Crystal & Theory & Result \\
\hline
I4/mmm In(101) on P63mc ZnO(0001)A & r²SCAN+rVV10 & minimum interfacial distance 2.17 Å; interface dipole Δ 0.454 eV \\
Sr(0001)/SbI₃(0001) interface & r²SCAN+rVV10 & minimum interfacial distance 3.27 Å; interface dipole Δ -1.68 eV \\
KMgH₃(100)/SrTiO₃(100) interface & r²SCAN+rVV10 & minimum interfacial distance 1.90 Å \\
TiB₂(0001)/CaCd₂As₂(0001) interface & r²SCAN+rVV10 & minimum interfacial distance 2.64 Å; interface dipole Δ 1.27 eV \\
Cmcm ZrGe2(010) on P-3m1 HfS2(0001) & r²SCAN+rVV10 & minimum interfacial distance 2.58 Å; interface dipole Δ -1.42 eV \\
In(001)/IrSi(101) interface & r²SCAN+rVV10 & minimum interfacial distance 2.71 Å; contact potential difference -1.24 eV \\
Cu(100)/Ba₃W₂O₉(011̄2) interface & r²SCAN+rVV10 & minimum interfacial distance 2.00 Å; interface dipole Δ 1.22 eV \\
R3m NiS(02-21) on F-43m AlP(110) & r²SCAN+rVV10 & minimum interfacial distance 2.17 Å; interface dipole Δ 0.523 eV \\
Bi(011̄2)/K₂SiF₆(111) interface & r²SCAN+rVV10 & minimum interfacial distance 3.49 Å; interface dipole Δ 0.591 eV \\
Fd-3m TiW(110) [bcc (110)] on F-43m InSb(110) & r²SCAN+rVV10 & minimum interfacial distance 2.74 Å; interface dipole Δ 0.627 eV \\
Pd(110)/InGaP₂(112) [zincblende (110)] interface, coincidence cell 4 & r²SCAN+rVV10 & minimum interfacial distance 2.26 Å; interface dipole Δ 0.0476 eV \\
Ag(111)/ZrCoBi(110) interface, coincidence cell 3 & r²SCAN+rVV10 & minimum interfacial distance 2.71 Å; interface dipole Δ 0.680 eV \\
Pt(111)/SiO₂(101) (I4̄2d) interface & r²SCAN+rVV10 & minimum interfacial distance 2.12 Å \\
AlB2-type YSi₂(101̄0)/GaP(110) interface & r²SCAN+rVV10 & minimum interfacial distance 2.31 Å; interface dipole Δ -0.156 eV \\
PdCoO₂(011̄2)/ScCl₃(0001) interface & r²SCAN+rVV10 & minimum interfacial distance 2.91 Å; interface dipole Δ 0.341 eV \\
Cu(111)/cubic CdSe(111)A interface, coincidence cell 3 & r²SCAN+rVV10 & minimum interfacial distance 2.27 Å; interface dipole Δ -0.251 eV \\